crystal  case  theory  remark  Zr 3d5/2 core ionization energy (relative to the vacuum level of the surface with no adsorbate, calibrated using one experimental peak) [eV]
clean m-ZrO<sub>2</sub>(-111)  surface Zr atom (bonded to 6 O, and to N of the adsorbate; 1.1 Å below the adsorbate-free surface's top heavy atom) beside intact adsorbed aniline, surface concentration Γ = 0.75 nm⁻²  HSE06 ΔSCF on r2SCAN+rVV10 geometries  its lab check passed, but had no case like this; its calibration, in a metal, may not carry over; less sure for a transition metal in a compound  186.87